First-principles data

With optB88-vdW//r²SCAN+rVV10, we obtain for the reaction O-H* + MoO2Cl2 → O-MoO2Cl* + HCl on amorphous Ta₂O₅ surface with an OH density of 4.7 nm⁻² (1.27 nm² cell) (remark: r2SCAN+rVV10 missed its lab check on barriers; a higher saddle may lie on the way; a lower path may exist; a proton moves first, over the path's highest saddle; one patch of a glass that a learned potential made; the slab has a lower form) a transition-state energy of a proton's move on adsorption (relative to the separated reactants) of -0.94 eV.
Calculations on the reaction SiPh(OMe)3 → SiPh(OMe)2* + OMe* (SiPh(OMe)3 = trimethoxy(phenyl)silane) on amorphous HfO2 with 6.7 OH per nm² (1.19 nm² cell) with rev-vdW-DF2//r²SCAN+rVV10 (remark: r2SCAN+rVV10 missed its lab check on barriers; a lower path may exist; a proton moves first, over the path's highest saddle; one patch of a glass that a learned potential made) yield a transition-state energy of a proton's move on adsorption (relative to the separated reactants) of -0.88 eV.
With optB88-vdW//r²SCAN+rVV10, we obtain for the reaction N-H* + MoO2Br2 → N-MoOBr2(OH)* on AlN(0001) with 3/4 ML NH₂ and 1/4 ML NH₃ on the top-layer Al atoms (1.00 nm² cell) (remark: r2SCAN+rVV10 missed its lab check on barriers; a lower path may exist; a proton moves first, over the path's highest saddle; the polar slab has an unscreened field) a transition-state energy of a proton's move on adsorption (relative to the separated reactants) of -0.02 eV.